- tetragonal ordered In₀.₅Ga₀.₅N [P4̄m2, tetragonal]: PBEsol on HSE06 bands + SOC electron mobility at 300 K (mean over directions) 2921 cm²/(V s), electron mobility at 300 K (in the basal plane) 3017 cm²/(V s), electron mobility at 300 K (along c) 2730 cm²/(V s), electron mobility at 300 K (in the strained plane, on average) 2873 cm²/(V s), electron mobility at 300 K (normal to the strained plane) 3017 cm²/(V s), hole mobility at 300 K (mean over directions) 119.8 cm²/(V s)
- rhombohedral ordered Mg₀.₅Zn₀.₅Se [R3̄m, rhombohedral]: PBEsol on HSE06 bands + SOC electron mobility at 300 K (mean over directions) 171.4 cm²/(V s), electron mobility at 300 K (in the basal plane) 171.6 cm²/(V s), electron mobility at 300 K (along c) 171.0 cm²/(V s), hole mobility at 300 K (mean over directions) 13.18 cm²/(V s), hole mobility at 300 K (in the basal plane) 16.54 cm²/(V s), hole mobility at 300 K (along c) 6.450 cm²/(V s)
- rock-salt SrSe [Fm-3m], -0.8% uniaxial strain along [110]: PBEsol on HSE06 bands + SOC electron mobility at 300 K (mean over directions) 54.58 cm²/(V s), electron mobility at 300 K (along the stress) 54.61 cm²/(V s), electron mobility at 300 K (across the stress, on average) 54.57 cm²/(V s)
- 3C-SiC [F-43m], +4.5% uniaxial strain along [111]: PBEsol on HSE06 bands + SOC electron mobility at 300 K (mean over directions) 1499 cm²/(V s), electron mobility at 300 K (along the stress) 1550 cm²/(V s), electron mobility at 300 K (across the stress, on average) 1473 cm²/(V s), hole mobility at 300 K (mean over directions) 235.5 cm²/(V s), hole mobility at 300 K (along the stress) 72.82 cm²/(V s), hole mobility at 300 K (across the stress, on average) 316.8 cm²/(V s) [measured: unstrained SiC (3C, F-43m): hole mobility 40 cm²/(V s) (298 K); unstrained SiC (zincblende, F-43m): electron mobility 950 cm²/(V s) (298 K)]
- rhombohedral AlBP₂ [R3m, rhombohedral], uniaxial strain ∥ [0001]: +0.8%: PBEsol on HSE06 bands + SOC (remark: doubtful) electron mobility at 300 K (mean over directions) 425.8 cm²/(V s), electron mobility at 300 K (along the stress) 575.5 cm²/(V s), hole mobility at 300 K (mean over directions) 267.4 cm²/(V s), hole mobility at 300 K (along the stress) 81.85 cm²/(V s), hole mobility at 300 K (across the stress, on average) 360.1 cm²/(V s)
- zinc-blende ZnSe [F-43m], at 1 GPa: PBEsol on HSE06 bands + SOC electron mobility at 300 K (mean over directions) 817.8 cm²/(V s), hole mobility at 300 K (mean over directions) 83.01 cm²/(V s) [measured: ZnSe (F-43m) at ambient pressure: electron mobility 0.054 m²/(V s) (300 K, Hall mobility, highest value), hole mobility 28 cm²/(V s) (298 K)]
- InAl2N3 [P3m1]: PBEsol on HSE06 bands + SOC electron mobility at 300 K (mean over directions) 788.0 cm²/(V s), electron mobility at 300 K (in the basal plane) 718.3 cm²/(V s), electron mobility at 300 K (along c) 927.6 cm²/(V s), electron mobility at 300 K (in the strained plane, on average) 718.3 cm²/(V s), electron mobility at 300 K (normal to the strained plane) 927.6 cm²/(V s), hole mobility at 300 K (mean over directions) 26.28 cm²/(V s)
- Ge-I: PBEsol on HSE06 bands + SOC electron mobility at 300 K (mean over directions) 3280 cm²/(V s), hole mobility at 300 K (mean over directions) 1822 cm²/(V s) [measured: electron mobility 3800 cm²/(V s) (298 K, pure), hole mobility 1900 cm²/(V s) (cubic, 300 K)]